Simulation summary

Crystal & Space group & Theory & Result \\
\hline
cubic Cu$_6$FeGeSe$_8$ & No. 216 & r2SCAN & Cu local moment -0.12 μ_B; Fe local moment 3.34 μ_B \\
Sr2YCu2CoO7 & Fmmm & r2SCAN+U & Co local moment 2.77 μ_B \\
NaGdCu2F8 & I422 & r2SCAN+U & Gd local moment 6.87 μ_B; Cu local moment -0.80 μ_B; F local moment -0.05 μ_B \\
hexagonal LaNi$_3$Au$_2$ & No. 191 & r2SCAN & Ni local moment 0.10 μ_B \\
orthorhombic Cs$_3$CoO$_4$ & No. 62 & r2SCAN+U & Co local moment 2.36 μ_B \\
orthorhombic MnNi$_3$Zn$_4$ & No. 71 & r2SCAN & Mn local moment 3.73 μ_B \\
orthorhombic LaNiZr$_2$N$_4$ & No. 63 & r2SCAN & Ni local moment 0.71 μ_B \\
LaMn12C6 & R-3m & r2SCAN & La local moment -0.10 μ_B; C local moment 0.09 μ_B \\
monoclinic EuSi$_7$N$_{10}$ & No. 7 & r2SCAN & Eu local moment 6.82 μ_B \\
orthorhombic Cs$_2$Np$_2$S$_5$ & No. 64 & r2SCAN+rVV10 & Np local moment 2.97 μ_B \\
TiCo2Ir & P4/mmm & r2SCAN & Ti local moment -0.45 μ_B; Co local moment 1.67 μ_B; Ir local moment 0.25 μ_B \\
monoclinic CsK$_2$VBr$_8$ & No. 10 & r2SCAN+rVV10 & V local moment 1.20 μ_B \\